PF4 (P1), on the lattice of AsF4 | vdW-DF-C09 | calculated minimum direct band gap 5.771 eV
Fe5 Mn2 Zn1 (I4/mmm) | HSE12 (remark: doubtful: it relaxed to a cell whose proportions differ from the given one's by over 8%) | N(E) within ~0.2 eV of E_F 0.402 states/eV per atom | electron spin polarization in an energy window around E_F -40.50 % | maximum atom-resolved spin moment 4.118 μ_B
ordered YSc0.5In0.5N2 (Pmm2) | DFT-HSE06 | atomic volume 13.2 A^3/atom
Cd1 Cu2 O2 Si1 Te2 (C2) | DFT-HSE06 | E_onset (α = 10 μm⁻¹) 2.752 eV | reflectance at 589 nm 25.92 % | index of refraction at 589 nm 3.070 | absorption index k at 589 nm 0.111 | index of refraction at 193 nm 1.964 | absorption index k at 193 nm 1.684
As1 Au1 Ca1 (P-6m2) | DFT-PBEsol | atomic volume 22.2 A^3/atom
As2 La2 Pd1 (P6_3/mmc), external pressure of 1.5 GPa | DFT-PBEsol | atomic volume 24.1 A^3/atom
Mo3 Nb4 Ru2 (P-3m1) | WC | N(E) within ~0.2 eV of E_F 0.675 states/eV per atom
BaSb3 (P21/c), -2.4% biaxial strain in the (001) plane | PBEsol+D3 | calculated minimum direct band gap 0.710 eV
Ag2 Mn1 O2 Se2 Sr2 (I4/mmm) | MACE-MPA-0 (machine-learned potential) | lowest zone-centre optic mode frequency (negative when imaginary) 37.57 cm-1
SnBr4 (stannic bromide) (C2/c), external pressure of 8 GPa | r2SCAN+D3(BJ) | direction-averaged hole mass m_h (harmonic mean) 0.658 m_0
CdGeO3 (R-3c) | DFT-PBEsol | calculated bandgap energy 1.08 eV
As1 O6 Sb1 Sr1 (P312) | DFT-r2SCAN | atomic volume 13.5 A^3/atom
Ca2 Lu1 Ni7 P3 (I-4m2) | DFT-PBEsol | K_0 136 GPa
C4 Ga4 Si1 (P6_3mc), biaxially strained by -0.75% in the (0001) plane | MACE-MPA-0 (machine-learned potential) | atomic volume 12.0 A^3/atom
Ag1 Cu1 O4 Sb2 (P1) | MACE-MPA-0 (machine-learned potential) | lowest zone-centre optic mode frequency (negative when imaginary) 41.15 cm-1
K2O (potassium monoxide) (P4_2/mnm) | DFT-HSE06 | calculated bandgap energy 1.85 eV
Mo3Si4C7 (R3m), at 5 GPa | DFT-r2SCAN (remark: doubtful: the average over energy may be far from the value at the Fermi level itself, and can even change the other way) | N(E) within ~0.4 eV of E_F 0.338 states/eV per atom
Al1 Fe1 Mn2 (Fm-3m) | TM (remark: not the ground state) | magnetic moment 1.78 μ_B/atom
Au2 Ni1 Sn1 (P4/mmm) | WC | N(E) within ~0.2 eV of E_F 0.647 states/eV per atom | mean Fermi speed 5.094 10⁵ m/s
Er1 O8 Tl3 V2 (P-3m1) | PET-OMat-S (machine-learned potential) | elastic tensor component C11 104.3 GPa | elastic tensor component C12 37.20 GPa | elastic tensor component C13 23.87 GPa | elastic tensor component C33 59.52 GPa | elastic tensor component C44 1.31 GPa
Mo3 S8 V1 (P-6m2) | DFT (LDA) | magnetic moment 0.00 μ_B/atom
C6H4BrNO2 (P1), at 2 GPa | GLLB-SC (remark: doubtful) | direction-averaged hole mass m_h (harmonic mean) 2.330 m_0
Al1 Mn2 Ti1 (P4/mmm) | MACE-MPA-0 (machine-learned potential) | atomic volume 13.2 A^3/atom
Au3 Mg4 Sb1 (I4/mmm) | PET-MAD-S 1.6 (machine-learned potential) (remark: doubtful: it relaxed to a cell whose proportions differ from the given one's by over 8%) | ΔH_f -0.48 eV per atom